Simulation summary

[optB88-vdW//rev-vdW-DF2] CHCCHCHC on Ir(100) (remark: the same calculation in rev-vdW-DF2 missed its lab check): formation energy w.r.t. CH4(g) + H2(g) = 4.08 eV
[r2SCAN+rVV10//rev-vdW-DF2] OOH on Ru(0001) with 11.8 preadsorbed O atoms per nm², 1.02 nm² cell (remark: the same calculation in rev-vdW-DF2 missed its lab check on clean surfaces; an adsorbed state may be short-lived): formation energy w.r.t. H2O(g) + H2(g) = 3.43 eV
[RPBE//rev-vdW-DF2] CHCHCHCHCCH adsorbed on Hf/N-terminated HfN(100) (remark: the same calculation in rev-vdW-DF2 missed its lab check): formation energy w.r.t. CH4(g) + H2(g) = 8.35 eV
[optB88-vdW//rev-vdW-DF2] SiH3SiH2 on Rh(211) with 5.6 preadsorbed Cl atoms per nm², 1.07 nm² cell (remark: the same calculation in rev-vdW-DF2 missed its lab check on clean surfaces; a bond is so stretched that an adsorbate may be little more than its pieces; an adsorbed state may be short-lived): formation energy w.r.t. SiH4(g) + H2(g) = -1.60 eV, E_ads − E_ads(clean surface), positive if weaker = 0.87 eV
[rev-vdW-DF2] atomic Ni adsorbed on Ni/Si-terminated NiSi(010) (axes b < a < c) (remark: this method missed its lab check): formation energy relative to Ni(s) = -0.43 eV
[HISS] oxygen interstitial in melt-quenched amorphous InGaZnO4 (3 K/ps), at a site where it rests at charge 0 as a peroxide ion, with O bonded to In at 2.19 Å, In at 2.22 Å, Zn at 2.26 Å, and O bonded to Ga at 2.10 Å, Zn at 2.11 Å, Fermi level at the conduction band minimum, against ½O2 (remark: a learned potential made the glass; not checked against measurements, and a related check on crystals missed; a single hole may be bound too weakly; one site in one model): formation energy in charge state -1 = -0.44 eV
[DFT-HSE06] O interstitial in an amorphous Ga-Zn mixed oxide (Ga:Zn = 5:1 by moles of metal), at a site where it rests at charge 0 as a peroxide ion, with O bonded to Ga at 1.98 Å, Zn at 2.02 Å, and O bonded to Ga at 1.89 Å, Zn at 2.06 Å, Fermi level at the conduction band minimum, against ½O2 (remark: a learned potential made the glass; not checked against measurements, and a related check on crystals missed; a single hole may be bound too weakly; one site in one model): formation energy in charge state -1 = -0.24 eV
[optB88-vdW//rev-vdW-DF2] Al(CH3CH(CH2)CH3)3Cl adsorbed on the Al-terminated NiAl(100) surface (remark: the same calculation in rev-vdW-DF2 missed its lab check): formation energy relative to Al(s), CH4(g), HCl(g) and H2(g) = 3.81 eV
[DFT-HSE06] interstitial C near the SiO2/4H-SiC interfaces on both polar faces (model 3), 1.9 Å into the 4H-SiC from interface 1, the Si face, (0001), of 4H-SiC against SiO2, bonded to 1 C + 2 Si at charge +2, bonded to 4 Si at charge -2, Fermi level at the VBM of 4H-SiC, against graphite (remark: one site in one model; its depth differs with its charge; not checked against measurements): defect formation energy in charge state +2 = 3.90 eV, defect formation energy in charge state +1 = 4.52 eV
[DFT-HSE06] P-on-In defect near the interface of Al2O3 on an In-terminated InP(001) substrate, 0.9 Å into the InP from interface 1, the upper cation-terminated (001) face of InP against Al2O3, at a site bonded to 2 O + 2 P, Fermi level at the VBM of InP, against black P and tetragonal In (remark: one site in one model; a hybrid's energy for a metal is a doubtful reference; not checked against measurements): defect formation energy in charge state +2 = -1.62 eV
[HISS] interstitial F in amorphous In-Ga-Zn oxide (In:Ga:Zn = 2:2:1), at a site where it rests at charge -1 as a fluoride ion, with F bonded to Zn at 2.00 Å, In at 2.20 Å, In at 2.47 Å, Fermi level at the conduction band minimum, against ½F2 (remark: a learned potential made the glass; not checked against measurements; one site in one model; includes a lasting rearrangement of the glass): formation energy in charge state -1 = -3.73 eV
[RPBE//rev-vdW-DF2] RhCl on MnP-type RhSi(011) (axes b < a < c), Si termination, precovered with 15.2 Si per nm², 1.58 nm² cell (remark: the same calculation in rev-vdW-DF2 missed its lab check on clean surfaces; the surface itself rearranges): formation energy with Rh(s), HCl(g) and H2(g) as reference states = -1.59 eV
[RPBE//rev-vdW-DF2] CH2CHCH on Ni-terminated δ-Ni2Si(100) (b < a < c setting) with 15.3 Si nm⁻² preadsorbed, 1.05 nm² cell (remark: the same calculation in rev-vdW-DF2 missed its lab check on clean surfaces; the surface itself rearranges): formation energy w.r.t. CH4(g) + H2(g) = 3.40 eV, E_ads − E_ads(clean surface), positive if weaker = -0.45 eV
[RPBE//rev-vdW-DF2] Al(CH3) adsorbed on Al/Rh-terminated RhAl(110) precovered with 5.9 P per nm², 1.01 nm² cell (remark: the same calculation in rev-vdW-DF2 missed its lab check on clean surfaces; the surface itself rearranges): formation energy with Al(s), CH4(g) and H2(g) as reference states = -0.49 eV, E_ads − E_ads(clean surface), positive if weaker = 0.15 eV
[DFT-r2SCAN] Ge vacancy near the SiO2/strained Si0.5Ge0.5(001) interface (in-plane lattice parameter of Si), 3.3 Å into the Si0.5Ge0.5 from interface 2, at a site bonded to 2 Ge + 2 Si, Fermi level at the VBM of Si0.5Ge0.5, against Ge (remark: one site in one model; a nearby site is lower; a lower state of another sort isn't counted; not converged with the cell's size; not checked against measurements): defect formation energy in charge state -1 = 3.33 eV
[RPBE//rev-vdW-DF2] COH adsorbed on Al-terminated D023-ZrAl3(110) (remark: the same calculation in rev-vdW-DF2 missed its lab check): formation energy referenced to gas-phase CH4, H2O and H2 = 3.03 eV
[rev-vdW-DF2] HCOO adsorbed on Mo(321) precovered with 2.7 CH2CHCH2 per nm², 1.11 nm² cell (remark: this method missed its lab check on clean surfaces): formation energy referenced to gas-phase H2O, CH4 and H2 = -0.24 eV, E_ads − E_ads(clean surface), positive if weaker = 0.19 eV
[DFT-r2SCAN] near-interface V_Ge at SiO2/relaxed Si0.25Ge0.75(001), 3.3 Å into the Si0.25Ge0.75 from interface 2, at a site bonded to 3 Ge + 1 Si, Fermi level at the VBM of Si0.25Ge0.75, against Ge (remark: one site in one model; not checked against measurements): defect formation energy in charge state +1 = 3.55 eV, defect formation energy in charge state -3 = 4.39 eV
[optB88-vdW//rev-vdW-DF2] CH3CHC adsorbed on Si/Ti-terminated Ti5Si3(0001) (remark: the same calculation in rev-vdW-DF2 missed its lab check; the program warned about an electronic state): formation energy w.r.t. CH4(g) + H2(g) = 1.71 eV
[HISS] hydrogen interstitial (H_i) in the vicinity of the interface between HfO2/SiO2 and Si0.5Ge0.5(001) coherently strained to silicon, 1.3 Å into the amorphous SiO2 from interface 1, the upper (001) face of Si0.5Ge0.5 against SiO2, bonded to 1 Si at charge +1, bonded to 1 Si at charge -1, Fermi level at the VBM of Si0.5Ge0.5, against H2 molecules (remark: one site in one model; its rebonding leaves an atom further out short of a bond; not converged with the cell's size; not checked against measurements): defect formation energy in charge state +1 = 0.89 eV
[HSE06 (relaxed in HSE06)] Cl on O's site in amorphous In-Zn oxide (In:Zn = 5:1), at an O site originally bonded to In at 2.04 Å, In at 2.07 Å, In at 2.11 Å, Fermi level at the conduction band minimum, against ½Cl2 and ½O2 (remark: a learned potential made the glass; not checked against measurements; one site in one model; it settled at another place or with other bonds): formation energy in charge state +1 = 0.28 eV
[HISS] Fe_i in the interfacial region of Si4O5N2 on Si(001), 0.2 Å into the Si from interface 2, bonded to 1 N + 4 Si at charge +2, bonded to 1 N + 5 Si at charge -1, Fermi level at the VBM of Si, against bcc Fe (remark: one site in one model; includes a wider rearrangement of the stack; not converged with the cell's size; a hybrid's energy for a metal is a doubtful reference; not checked against measurements): defect formation energy in charge state +2 = 1.75 eV, defect formation energy in charge state -1 = 4.71 eV
[RPBE//rev-vdW-DF2] Cu(CH3CH(CH3)NC(CH3)NC(CH3)CH3) adsorbed on Al/Cu-terminated θ-CuAl2(101) (remark: the same calculation in rev-vdW-DF2 missed its lab check): formation energy relative to Cu(s), CH4(g), NH3(g) and H2(g) = 8.90 eV
[DFT-r2SCAN] interstitial H near the interface of SiO2 on GaN(1-100), 3.3 Å into the amorphous SiO2 from interface 1, bonded to 1 O at charge +1, bonded to 1 Si at charge -1, Fermi level at the VBM of GaN, against H2 molecules (remark: one site in one model; its depth differs with its charge; not checked against measurements): defect formation energy in charge state +1 = -1.83 eV
[rev-vdW-DF2] SiFCH3 adsorbed on Si-terminated ZrSi2(021) (axes c < a < b) (remark: this method missed its lab check): formation energy referenced to gas-phase CH4, SiH4, HF and H2 = -1.77 eV
[r2SCAN+rVV10] interstitially incorporated O close to where an amorphous HfO2 film meets a single layer of WSe2, 0.2 Å into the monolayer WSe2 from interface 1, bonded to 1 Hf + 1 Se at charge 0, bonded to 3 Hf at charge -2, Fermi level at the VBM of monolayer WSe2, against O2 molecules (remark: one site in one model; the defect moves or rebonds away from this site; its depth differs with its charge; not checked against measurements): defect formation energy in charge state -2 = -1.75 eV
[DFT-r2SCAN] a Si vacancy near the interface of pseudomorphic Si on Si0.75Ge0.25(001), 7.4 Å into the Si from interface 1, at a site bonded to 4 Si, Fermi level at the VBM of Si0.75Ge0.25, against Si (remark: one site in one model; not checked against measurements): defect formation energy in charge state +2 = 4.41 eV, defect formation energy in charge state +1 = 4.17 eV, defect formation energy in charge state 0 = 4.05 eV, defect formation energy in charge state -1 = 4.38 eV, defect formation energy in charge state -2 = 4.95 eV
[DFT-r2SCAN] interstitial O near SiO2 on polar Al0.25Ga0.75N faces, 2.4 Å into the Al0.25Ga0.75N from interface 2, the N face, (000-1), of Al0.25Ga0.75N against SiO2, bonded to 2 Al + 2 Ga at charge +2, bonded to 2 Al + 1 Ga at charge -2, Fermi level at the VBM of Al0.25Ga0.75N, against O2 molecules (remark: one site in one model; not checked against measurements): defect formation energy in charge state 0 = 0.40 eV, defect formation energy in charge state -1 = 2.59 eV
[RPBE//rev-vdW-DF2] atomic C adsorbed on Al-terminated Ni2Al3(10-11) (remark: the same calculation in rev-vdW-DF2 missed its lab check): formation energy w.r.t. CH4(g) + H2(g) = 1.38 eV
[DFT-HSE06] one F atom replacing one O atom in amorphous Ga-Zn oxide (Ga:Zn atomic ratio 1:1), at an O site originally bonded to Ga at 1.83 Å, Ga at 1.84 Å, Zn at 1.98 Å, Fermi level at the conduction band minimum, against ½F2 and ½O2 (remark: a learned potential made the glass; not checked against measurements; one site in one model; includes a lasting rearrangement of the glass): formation energy in charge state +1 = 0.49 eV
[DFT-HSE06] near-interfacial oxygen vacancy in the HfO2/GaN(0001) system, 3.0 Å into the amorphous HfO2 from interface 1, the Ga face, (0001), of GaN against HfO2, at a site bonded to 3 Hf, Fermi level at the VBM of GaN, against O2 molecules (remark: one site in one model; not checked against measurements): defect formation energy in charge state 0 = 5.77 eV
[DFT-r2SCAN] O_i point defect near the interface of a-HfO2 on a-In2O3, 0.0 Å into the amorphous HfO2 from interface 1, bonded to 1 Hf + 2 O at charge +2, bonded to 2 Hf + 1 In at charge -2, Fermi level at the VBM of amorphous In2O3, against O2 molecules (remark: one site in one model; not converged with the cell's size; not checked against measurements): defect formation energy in charge state +2 = 0.44 eV, defect formation energy in charge state -1 = 2.07 eV